## Mg2ZnAs2P4 in P-42m, tetragonal
DFT-r2SCAN results
calculated energy gap: 0.00 eV

## Ni, (111) surface plane, 10.2 Å slab
DFT-PBE results
N(E) within ~0.2 eV of E_F: 1.798 states/eV per atom
spin polarization P close to the Fermi level: -80.97 %
maximum site-projected spin moment: 0.662 Bohr magnetons

## TiMoN2 in P-6m2
DFT (LDA) results
remark: doubtful: it includes the strain energy of another functional's geometry
E_f: -1.46 eV/atom

## NbMoSe4 in P-3m1, trigonal, Ta_Nb, x_Ta = 25%
DFT (LDA) results
N(E) within ~0.4 eV of E_F: 0.379 states/eV per atom

## BiSb3Se2Te4 in Cm, monoclinic
PBE+D3 results
remark: doubtful: it includes the strain energy of another functional's geometry
E_f: -0.22 eV/atom

## Hf5NbC6 in C2/m, monoclinic
DFT-PBE results
bulk modulus B: 252 GPa

## Cu3Al2, (001) film, about 10 Å thick ({103} on the underlying tetragonal axes)
DFT (LDA) results
N(E) within ~0.2 eV of E_F: 0.317 states/eV per atom

## HfTiSi2 in Pmc2_1, orthorhombic, vanadium at the Ti position, 1 of 8 replaced
r2SCAN+rVV10 results
N(E) within ~0.4 eV of E_F: 0.352 states/eV per atom

## β′-CuZn, (110) surface plane, 6.3 Å slab
DFT (LDA) results
remark: doubtful: it includes the strain energy of another functional's geometry
E_surf: 1.54 J m-2

## Sn3GeO8 in Pmmm, orthorhombic, neutral V_O (site 3 of 4), 24-site supercell, all Δμ = 0 relative to the elemental phases
LAK results
remark: doubtful: it includes the strain energy of another functional's geometry
E_form: 4.94 eV

## Ga2AlAs2Sb in I-4m2, (100) surface, 8.4 Å film
DFT-PBEsol results
remark: doubtful: it includes the strain energy of another functional's geometry
E_surf: 0.65 J m-2

## WMo2S2Se4 in Cm, sheet, 2 layers
PBE+D3(BJ) results
remark: doubtful
electron affinity (EA): 3.85 eV

## La3YSe4 in Pm-3m, cubic
PET-OMAD-S (machine-learned potential) results
Voigt–Reuss–Hill shear modulus: 18.78 GPa
polycrystalline Young's modulus (Hill): 51.33 GPa
maximum zone-centre phonon frequency ω_max of the modelled cell: 187.9 cm^-1
formation energy referenced to the Fm-3m phases of LaSe and YSe: 20.53 meV per atom
Poisson's ratio (Voigt–Reuss–Hill average): 0.366

## InGaPSb in R3m, rhombohedral, (11-20) surface plane, 6.3 Å slab
DFT-PBEsol results
E_surf: 0.43 J m-2

## ZrSi2N4 in Pm, monoclinic
HSE06@PBE results
calculated width of the largest electronic gap close to E_F: 3.488 eV
calculated highest occupied to lowest unoccupied eigenvalue gap: 3.488 eV

## P2TaNbO8 in Immm, orthorhombic
DFT-PBE results
E_f: -1.99 eV/atom

## FeCo2 in P-3m1, trigonal, (11-20) surface plane, 4.9 Å slab
DFT-PBEsol results
E_surf: 2.80 J m-2

## Th4AsP3 in Im-3m, cubic
DFT-PBEsol results
N(E) within ~0.4 eV of E_F: 0.680 states/eV per atom
Voigt–Reuss–Hill shear modulus: 50.27 GPa
polycrystalline Young's modulus (Hill): 131.3 GPa
maximum zone-centre phonon frequency ω_max of the modelled cell: 217.1 cm^-1
formation energy referenced to the Pm-3m phases of ThP and ThAs: 9.387 meV per atom
Poisson's ratio (Voigt–Reuss–Hill average): 0.306

## Hf3CN2 in P-3m1, trigonal
DFT-PBEsol results
E_f: -1.70 eV/atom

## In4Al4P4Sb3As in Cm, monoclinic
B3LYP results
remark: doubtful: it includes the strain energy of another functional's geometry
formation energy referenced to the Pm phases of InAlPAs and InAlPSb: -5.237 meV per atom

## Hf3MoN2 in C2
DFT-r2SCAN results
cell length a: 6.221 Å
lattice parameter b: 9.113 Å
c: 4.263 Å
theoretical density: 12.44 g cm⁻³
average distance from each atom to its closest neighbor: 2.138 Å
mean interatomic distance between hafnium and its 3 nearest neighbouring atoms: 2.201 Å

## InGaAlN3 in Cm, monoclinic, Si_In (site 1 of 2), 1 of 6 replaced
DFT-PBE results
calculated width of the largest electronic gap close to E_F: 1.404 eV
calculated highest occupied to lowest unoccupied eigenvalue gap: 0.000 eV

## TaSiC2 in R3m, (11-20) surface, 9.6 Å film
DFT-PBEsol results
WF: 4.07 eV

## AlGa7N8 in P3m1, trigonal
DFT-PBE results
remark: doubtful: it includes the strain energy of another functional's geometry
formation energy referenced to the P63mc phases of GaN and AlN: 0.973 meV per atom

## Zr3V in Fm-3m
DFT-PBE results
N(E) within ~0.4 eV of E_F: 1.522 states/eV per atom
spin polarization P close to the Fermi level: -5.86 %
maximum site-projected spin moment: 1.920 Bohr magnetons
direction-averaged ω_p: 4.929 eV
mean ρ_0 × λ over crystal directions: 8.366 10⁻¹⁶ Ω m²

## CoFe in Cmmm, orthorhombic, (010) surface plane, 16.1 Å slab
MACE-MPA-0 (machine-learned potential) results
E_surf: 2.35 J m-2

## wurtzite MgTe, (10-10) surface plane, 7.9 Å slab
HSE06@PBE results
calculated energy gap: 3.30 eV
lab value: bulk MgTe (β, wurtzite, P63mc): band gap = 3.49 eV (direct)

## tetragonal zircon BiVO4 in I4_1/amd, tetragonal, (110) surface plane, 5.2 Å slab
vdW-DF results
electron affinity (EA): 4.48 eV

## CdHgZn3S5 in R3m, rhombohedral, (11-20) surface plane, 3.9 Å slab
rev-vdW-DF2 results
remark: doubtful: it includes the strain energy of another functional's geometry
E_surf: 0.41 J m-2

## GeSb2Se4 in R3m, rhombohedral, 2D form, 1-layer-thick film
rev-vdW-DF2 results
remark: doubtful
electron affinity (EA): 4.97 eV

## PtNiSi2 in Pmn2_1, orthorhombic, (100) surface plane, 6.9 Å slab
DFT (LDA) results
N(E) within ~0.4 eV of E_F: 0.424 states/eV per atom

## CaMg2Sb2 in P-3m1, trigonal, (0001) surface plane, 7.5 Å slab
DFT-PBE results
electron affinity (EA): 2.21 eV